First-principles data

| Crystal | Space group | Theory | Result | observed |
|---|---|---|---|---|
| Ti3VC2As2 | P3m1 | r2SCAN meta-GGA | mass per unit volume 5.949 g/cm^3; average nearest-neighbor distance ⟨d_NN⟩ 2.246 Å; lattice parameter a 3.177 Å; unit cell dimension c 11.77 Å; avg. 1NN shell distance (As site) 2.789 Å | - |
| MgZr2C | R3m | r2SCAN meta-GGA | mass per unit volume 4.749 g/cm^3; average nearest-neighbor distance ⟨d_NN⟩ 2.548 Å; lattice parameter a 3.330 Å; unit cell dimension c 23.89 Å; average of the 3 shortest interatomic distances from the Zr site 2.289 Å | - |
| Sc2O2Se | P-3m1 | r2SCAN meta-GGA | mass per unit volume 4.660 g/cm^3; average nearest-neighbor distance ⟨d_NN⟩ 2.264 Å; lattice parameter a 3.580 Å; unit cell dimension c 6.451 Å; average of the 4 shortest interatomic distances from the Sc site 2.127 Å | - |
| Mo3N2 | R-3c | r2SCAN meta-GGA | mass per unit volume 9.259 g/cm^3; average nearest-neighbor distance ⟨d_NN⟩ 2.078 Å; lattice parameter a 5.005 Å; unit cell dimension c 15.67 Å; average of the 4 shortest interatomic distances from the Mo site 2.119 Å | - |
| Ni3Si | I4/mmm | r2SCAN meta-GGA | mass per unit volume 8.117 g/cm^3; average nearest-neighbor distance ⟨d_NN⟩ 2.429 Å; lattice parameter a 3.548 Å; unit cell dimension c 6.637 Å; minimum Ni–neighbor distance d_min 2.429 Å | Ni3Si (Pm-3m): density = 7.91 g/cm³ (X-ray) |
| SnSi2 | I-4m2 | r2SCAN meta-GGA | mass per unit volume 3.933 g/cm^3; average nearest-neighbor distance ⟨d_NN⟩ 2.493 Å; lattice parameter a 4.103 Å; unit cell dimension c 17.54 Å; average of the 4 shortest interatomic distances from the Sn site 2.573 Å | - |
| Ag2HgZrS2TeSe | P1 | r2SCAN meta-GGA | mass per unit volume 5.862 g/cm^3; average nearest-neighbor distance ⟨d_NN⟩ 2.531 Å; lattice parameter a 6.005 Å; b lattice parameter 6.034 Å; unit cell dimension c 7.383 Å; average of the 4 shortest interatomic distances from the Zr site 2.547 Å | - |
| ZrSn3TeSe7 | Pm | rVV10 | mass per unit volume 5.573 g/cm^3; average nearest-neighbor distance ⟨d_NN⟩ 2.752 Å; lattice parameter a 6.143 Å; b lattice parameter 7.887 Å; unit cell dimension c 6.938 Å; β (conventional cell) 91.72 degrees | - |
| BaSr2Mg6N6 | P-31m | r2SCAN meta-GGA | mass per unit volume 4.052 g/cm^3; average nearest-neighbor distance ⟨d_NN⟩ 2.272 Å; lattice parameter a 6.297 Å; unit cell dimension c 6.472 Å; mean interatomic distance between strontium and its 6 nearest neighbouring atoms 2.791 Å; mean interatomic distance between barium and its 6 nearest neighbouring atoms 2.817 Å | - |
| Ta2NbCo6Cu3 | Immm | DFT (PBEsol) | mass per unit volume 11.50 g/cm^3; average nearest-neighbor distance ⟨d_NN⟩ 2.498 Å; lattice parameter a 4.075 Å; b lattice parameter 5.797 Å; unit cell dimension c 12.21 Å; mean interatomic distance between niobium and its 8 nearest neighbouring atoms 2.500 Å | - |
| HfV2S4 | Imma | DFT (PBEsol) | mass per unit volume 5.888 g/cm^3; average nearest-neighbor distance ⟨d_NN⟩ 2.419 Å; lattice parameter a 7.834 Å; b lattice parameter 7.838 Å; unit cell dimension c 7.508 Å; average of the 7 shortest interatomic distances from the S site 2.645 Å | - |
| LiF3 | R-3m | HSE06 hybrid DFT | mass per unit volume 2.335 g/cm^3; average nearest-neighbor distance ⟨d_NN⟩ 1.711 Å; unit cell dimension c 7.033 Å | - |